DFT results

DFT (r2SCAN) predicts that CaIrInGa (Cmc21, #36) has a Ca 3d projected DOS at the Fermi level (states/eV per Ca atom) of 0.30, an Ir 5d projected DOS at the Fermi level (states/eV per Ir atom) of 0.50, an In 5s projected DOS at the Fermi level (states/eV per In atom) of 0.057, an In 5p projected DOS at the Fermi level (states/eV per In atom) of 0.48, a Ga 4s projected DOS at the Fermi level (states/eV per Ga atom) of 0.057 and a Ga 4p projected DOS at the Fermi level (states/eV per Ga atom) of 0.45. DFT (r2SCAN) gives RhCu2Zn3 (Cmmm, #65) a Rh 4d projected DOS at the Fermi level (states/eV per Rh atom) of 0.64, a Cu 3d projected DOS at the Fermi level (states/eV per Cu atom) of 0.086 and a Zn 3d projected DOS at the Fermi level (states/eV per Zn atom) of 0.012. DFT (r2SCAN) predicts that Ca2Mn2Ge2N (C2/m) has a Ca 3d projected DOS at the Fermi level (states/eV per Ca atom) of 0.12, a Mn 3d projected DOS at the Fermi level (states/eV per Mn atom) of 0.36, a Ge 4s projected DOS at the Fermi level (states/eV per Ge atom) of 0.014, a Ge 4p projected DOS at the Fermi level (states/eV per Ge atom) of 0.26 and a N 2p projected DOS at the Fermi level (states/eV per N atom) of 0.086. DFT (r2SCAN) predicts that CaIrPdSi2 (I-4m2, #119) has a Ca 3d projected DOS at the Fermi level (states/eV per Ca atom) of 0.32, an Ir 5d projected DOS at the Fermi level (states/eV per Ir atom) of 0.80, a Pd 4d projected DOS at the Fermi level (states/eV per Pd atom) of 0.44 and a Si 3p projected DOS at the Fermi level (states/eV per Si atom) of 0.39.